Calculated properties

PBE0-D3(BJ) run on the gas-phase reaction VO(OH)3 → VO(OH)2 + OH (remark: not checked against measurements) finished: enthalpy of bond dissociation at 298 K = 382.0 kJ/mol, reaction entropy ΔSr (298 K, 1 bar) = 171 J/(mol K)
PBE0-D3(BJ) run on gas-phase reaction AsMe2(SH) → AsMe2 + SH (remark: not checked against measurements) finished: enthalpy of bond dissociation at 298 K = 271.9 kJ/mol, reaction entropy ΔSr (298 K, 1 bar) = 149 J/(mol K)
ωB97M(2)//PBE0-D3(BJ) run on the gas-phase reaction MoO(OtBu)4 → MoO(OtBu)3 + OtBu (remark: not checked against measurements) finished: enthalpy of bond dissociation at 298 K = 262.1 kJ/mol
r²SCAN-D4//PBE0-D3(BJ) run on gas-phase reaction GaCl2(OSiH3) → GaCl2 + OSiH3 (remark: not checked against measurements) finished: enthalpy of bond dissociation at 298 K = 403.8 kJ/mol
ωB97M(2)//PBE0-D3(BJ) run on the gas-phase reaction Hf(MeCp)F3 → Hf(MeCp)F2 + F (remark: not checked against measurements) finished: enthalpy of bond dissociation at 298 K = 648.5 kJ/mol
ωB97M-V//PBE0-D3(BJ) run on gas-phase reaction CuCl(PH3) → CuCl + PH3 (remark: this method missed its lab check) finished: enthalpy of bond dissociation at 298 K = 159.0 kJ/mol, Gibbs free energy of reaction at 298 K and 1 bar = 117 kJ/mol, Gibbs free energy of reaction at 500 K and 1 bar = 88 kJ/mol, Gibbs free energy of reaction at 700 K and 1 bar = 60 kJ/mol
ωB97M-V//PBE0-D3(BJ) run on gas-phase reaction ReCl5 → ReCl4 + Cl (remark: a ground state's spin is unsure) finished: enthalpy of bond dissociation at 298 K = 248.6 kJ/mol, Gibbs free energy of reaction at 298 K and 1 bar = 204 kJ/mol, Gibbs free energy of reaction at 500 K and 1 bar = 176 kJ/mol, Gibbs free energy of reaction at 700 K and 1 bar = 148 kJ/mol
ωB97M-V//PBE0-D3(BJ) run on gas-phase reaction YH3 → YH2 + H (remark: not checked against measurements) finished: enthalpy of bond dissociation at 298 K = 306.0 kJ/mol, Gibbs free energy of reaction at 298 K and 1 bar = 274 kJ/mol, Gibbs free energy of reaction at 500 K and 1 bar = 252 kJ/mol, Gibbs free energy of reaction at 700 K and 1 bar = 230 kJ/mol
PBE0-D3(BJ) run on the gas-phase reaction Sn(allyl)Me3 → SnMe3 + allyl (remark: not checked against measurements) finished: enthalpy of bond dissociation at 298 K = 217.5 kJ/mol, reaction entropy ΔSr (298 K, 1 bar) = 161 J/(mol K)
ωB97M-V//PBE0-D3(BJ) run on gas-phase reaction MnH(CO)5 → MnH(CO)4 + CO (remark: this method missed its lab check) finished: enthalpy of bond dissociation at 298 K = 168.4 kJ/mol, Gibbs free energy of reaction at 298 K and 1 bar = 118 kJ/mol, Gibbs free energy of reaction at 500 K and 1 bar = 82 kJ/mol, Gibbs free energy of reaction at 700 K and 1 bar = 47 kJ/mol
ωB97M(2)//PBE0-D3(BJ) run on gas-phase reaction ZnCl2(AsH3) → ZnCl2 + AsH3 (remark: not checked against measurements) finished: enthalpy of bond dissociation at 298 K = 29.5 kJ/mol
r²SCAN-D4//PBE0-D3(BJ) run on gas-phase reaction SiCl2(OH)2 → SiCl2(OH) + OH (remark: not checked against measurements) finished: enthalpy of bond dissociation at 298 K = 527.6 kJ/mol
ωB97M-V//PBE0-D3(BJ) run on gas-phase reaction SiF3(O2CH) → SiF3 + O2CH (remark: not checked against measurements) finished: enthalpy of bond dissociation at 298 K = 532.9 kJ/mol, Gibbs free energy of reaction at 298 K and 1 bar = 481 kJ/mol, Gibbs free energy of reaction at 500 K and 1 bar = 444 kJ/mol, Gibbs free energy of reaction at 700 K and 1 bar = 408 kJ/mol
r²SCAN-D4//PBE0-D3(BJ) run on gas-phase reaction Si(OMe)3(OiPr) → Si(OMe)2(OiPr) + OMe (remark: not checked against measurements) finished: enthalpy of bond dissociation at 298 K = 481.2 kJ/mol
r²SCAN-D4//PBE0-D3(BJ) run on gas-phase reaction ZrF2Cl2 → ZrF2Cl + Cl (remark: not checked against measurements) finished: enthalpy of bond dissociation at 298 K = 491.5 kJ/mol
CCSD(T)//PBE0-D3(BJ) run on gas-phase reaction BiMe2(NMe2) → BiMe2 + NMe2 (remark: not checked against measurements) finished: enthalpy of bond dissociation at 298 K = 187.3 kJ/mol
CCSD(T)//PBE0-D3(BJ) run on the gas-phase reaction CuCp(NMe3) → CuCp + NMe3 finished: enthalpy of bond dissociation at 298 K = 176.9 kJ/mol
r²SCAN-D4//PBE0-D3(BJ) run on gas-phase reaction TaBr4 → TaBr3 + Br (remark: a ground state's spin is unsure) finished: enthalpy of bond dissociation at 298 K = 376.5 kJ/mol
r²SCAN-D4//PBE0-D3(BJ) run on gas-phase reaction Ru(CO)4(PH3) → Ru(CO)3(PH3) + CO (remark: this method missed its lab check) finished: enthalpy of bond dissociation at 298 K = 148.9 kJ/mol
ωB97M-V//PBE0-D3(BJ) run on gas-phase reaction LaCp2(vinyl) → LaCp2 + vinyl (remark: not checked against measurements) finished: enthalpy of bond dissociation at 298 K = 339.4 kJ/mol, Gibbs free energy of reaction at 298 K and 1 bar = 293 kJ/mol, Gibbs free energy of reaction at 500 K and 1 bar = 260 kJ/mol, Gibbs free energy of reaction at 700 K and 1 bar = 227 kJ/mol
ωB97M-V//PBE0-D3(BJ) run on gas-phase reaction B(OH)3 → B(OH)2 + OH (remark: not checked against measurements) finished: enthalpy of bond dissociation at 298 K = 617.7 kJ/mol, Gibbs free energy of reaction at 298 K and 1 bar = 568 kJ/mol, Gibbs free energy of reaction at 500 K and 1 bar = 534 kJ/mol, Gibbs free energy of reaction at 700 K and 1 bar = 500 kJ/mol
PBE0-D3(BJ) run on gas-phase reaction PH → P + H finished: enthalpy of bond dissociation at 298 K = 300.8 kJ/mol, reaction entropy ΔSr (298 K, 1 bar) = 82 J/(mol K)
r²SCAN-D4//PBE0-D3(BJ) run on gas-phase reaction AlCl2(Me-amd) → AlCl(Me-amd) + Cl, Me-amd: N,N'-dimethylacetamidinato (remark: not checked against measurements; a structure keeps a stray imaginary mode) finished: enthalpy of bond dissociation at 298 K = 509.9 kJ/mol
r²SCAN-D4//PBE0-D3(BJ) run on gas-phase reaction SnHI3 → SnI3 + H finished: enthalpy of bond dissociation at 298 K = 246.9 kJ/mol